* Ta₂W (I4/mmm, No. 139): mBEEF (remark: doubtful: it includes the strain energy of another functional's geometry) enthalpy of formation -0.06 eV atom⁻¹
* Ti₃Pt₂NiGe₃ (112̄0) (P3m1, No. 156), film thickness 6.2 Å: DFT (r2SCAN) electron work function 4.31 eV
* Ag₃Co₃Al₂ (Pm, No. 6): DFT-PBEsol net magnetization 0.45 Bohr magnetons per atom
* NaAg₂Cl₃ (I4/mmm, No. 139): DFT-PBEsol θD from the mean sound velocity 192.2 K
* Cu2CdSiS2Se2 (Fmm2), (110) surface, 13.9 Å film: BEEF-vdW (remark: doubtful: it includes the strain energy of another functional's geometry) surface energy σ 0.55 J/m²
* ordered InP₀.₄Sb₀.₆ (010) (Immm, No. 71), film thickness 11.5 Å: BEEF-vdW N(E) within ~0.2 eV of EF 0.378 states/eV per atom
* CaRuB (P4/nmm, No. 129), neutral B vacancy, supercell size: 24 atoms, reference: pure elements: rSCAN (remark: doubtful: it includes the strain energy of another functional's geometry) formation enthalpy 2.79 eV
* ordered WSe₀.₅Te₁.₅ (P2/m, No. 10), atomically thin sheet, 4 ML: r2SCAN+rVV10 cleavage energy Ecl 0.40 J/m²
* hexagonal ZrO (P6̄2m, No. 189), substitutional Lu on the Zr site (6-fold site), 1/18 substitution: hybrid DFT (HSE06) N(E) within ~0.4 eV of EF 0.109 states/eV per atom
* Li2BaSiSTeSe2 (Cm): DFT (r2SCAN) longitudinal wave velocity of the polycrystalline aggregate 3.836 km s⁻¹, polycrystalline transverse sound velocity 2.117 km s⁻¹, θD from the mean sound velocity 236.2 K
* Mg₃Cd₃Se₄Te₂ (P3m1, No. 156), substitutional P on the Se site (site 1 of 4), 1/16 substitution: DFT-PBEsol (remark: doubtful: the moment doesn't fit the electron count, so bands are partly filled on this k-mesh) cell spin magnetic moment 0.528 Bohr magnetons, maximum site-projected spin moment 0.044 Bohr magnetons
* Fr₂RbNbTe₄ (100) (I4̄2m, No. 121), film thickness 13.8 Å: DFT (r2SCAN) (remark: doubtful: the cells may differ in a second way, such as a distortion that only some of them made, so their differences needn't come from the stated change) surface energy σ 0.14 J/m²
* NiCN2 (Cmcm): PBEsol+DMFT highest long-lived on-site d-electron moment in the paramagnetic (PM) phase 1.700 Bohr magnetons, highest instantaneous on-site magnetic moment of the d electrons 1.789 Bohr magnetons
* YHf4Ru5 (P4/mmm), (110) surface, 9.1 Å film: DFT (r2SCAN) calculated energy band gap 0.00 eV
* CuZn₂Al (100) (Pmmn, No. 59), film thickness 8.6 Å: DFT (r2SCAN) surface energy σ 0.81 J/m²
* Li₂O (P4₂/mnm, No. 136), substitutional N on the O site, 1/8 substitution: SCAN cell spin magnetic moment 1 Bohr magnetons, maximum site-projected spin moment 0.587 Bohr magnetons
* RbNaCdO2 (C2/c), (001) surface, 4.8 Å film: r2SCAN+D3(BJ)-ATM surface energy σ 0.53 J/m²
* Ba₂PtSi (Amm2, No. 38): PET-OMat-S (machine-learned potential) minimum optical phonon frequency ω_min at the Γ point (imaginary modes negative) 33.15 cm-1
* BaTiO₃ (001) (P2₁/m, No. 11), film thickness 6.3 Å: r2SCAN+rVV10+SOC (remark: doubtful: it includes the strain energy of another functional's geometry) surface energy σ 0.46 J/m²
* ZrNiSi (001) (I4/mmm, No. 139), film thickness 6.5 Å: optB86b-vdW N(E) within ~0.2 eV of EF 1.500 states/eV per atom
* Nb₂W, (001) slab, ~10 Å thick: DFT-PBEsol lattice constant a 3.215 angstrom, mean distance to the closest neighbouring atom 2.731 angstrom, thickness d from the bottommost to the topmost atom 7.920 angstrom
* ordered LaAl₀.₅Ga₀.₅ (Cmcm, No. 63): DFT (r2SCAN) polycrystalline transverse sound velocity 2.473 km s⁻¹, θD from the mean sound velocity 276.2 K
* wurtzite BP (101̄0), film thickness 13.8 Å: DFT-PBEsol ionization potential (IP) 4.92 eV
* Cd2Al8Sb2AsP5Se2 (Pm): r2SCAN+D3(BJ) (remark: doubtful: it includes the strain energy of another functional's geometry) enthalpy of formation -0.57 eV atom⁻¹
* Ru₂Si (001) (C2/m, No. 12), film thickness 10.8 Å: r2SCAN+rVV10 (remark: doubtful: it includes the strain energy of another functional's geometry) surface energy σ 2.95 J/m²
* Ba₂Cu₄SnGe₃ (P4̄m2, No. 115): DFT-PBEsol (remark: doubtful: it relaxed to a cell whose proportions differ from the given one's by over 8%) N(E) within ~0.4 eV of EF 0.499 states/eV per atom
* ordered GeS₀.₅Se₀.₅ (P3m1, No. 156), substitutional Sb on the Se site, 1/9 substitution: MACE-MPA-0 (machine-learned potential) (remark: doubtful: it includes the strain energy of another functional's geometry) energy of substitution 1.00 eV
* Ta₂V₃Mo (R3̄m, No. 166), neutral antisite Mo on the vanadium sublattice, 24-atom host supercell: DFT (r2SCAN) mean outward relaxation of the nearest neighbours around the defect 0.020 angstrom, largest host-atom relaxation distance 0.028 angstrom
* TlSe-type In₀.₅Ga₀.₅Se (100), film thickness 4.1 Å: hybrid DFT (HSE06) calculated lowest direct bandgap 0.364 eV
* Y₂Rh₃Ge (R3̄m, No. 166), substitutional Ca on the Y site, 1/8 substitution: hybrid DFT (HSE06) energy of substitution 0.89 eV
* Cu₂NiAsS₄ (I4̄2m, No. 121): DFT-PBEsol N(E) within ~0.4 eV of EF 0.546 states/eV per atom
* CsRbMgCdSb₂ (Pmm2, No. 25): BEEF-vdW calculated energy band gap 0.24 eV